Calculated properties

[DFT (r2SCAN)] BaRhO3 (P63/mmc): states at the Fermi level = 0.47 per eV per atom
[DFT (r2SCAN)] FeRh2Ir2 (Immm): states at the Fermi level = 0.97 per eV per atom
[DFT (r2SCAN)] hexagonal Mg3IrSn3 (P6_3/mmc, no. 194): states at the Fermi level = 0.25 per eV per atom
[r2SCAN+rVV10] monoclinic Ba3AuP (P2_1/m, no. 11): states at the Fermi level = 0.58 per eV per atom
[DFT (r2SCAN)] monoclinic Mg2Pd3 (C2/m, no. 12): states at the Fermi level = 0.26 per eV per atom
[DFT (r2SCAN)] rhombohedral Ca3MgSc3Se8 (R-3m, no. 166): states at the Fermi level = 0.25 per eV per atom
[DFT (r2SCAN)] CaMo2Ge2C (P4/mmm): states at the Fermi level = 0.44 per eV per atom
[DFT (r2SCAN)] orthorhombic V6MoCr (Cmmm, no. 65): states at the Fermi level = 1.16 per eV per atom
[DFT (r2SCAN)] B2 TiRu (Pm-3m): states at the Fermi level = 0.23 per eV per atom
[DFT (r2SCAN)] tetragonal Er2Au2Sn (P4_2/mnm, no. 136): states at the Fermi level = 0.29 per eV per atom
[DFT (r2SCAN)] tetragonal Rh2MoO6 (P4_2/mnm, no. 136): states at the Fermi level = 0.27 per eV per atom
[DFT (r2SCAN)] orthorhombic FeSbTe (Pmn2_1, no. 31): states at the Fermi level = 0.13 per eV per atom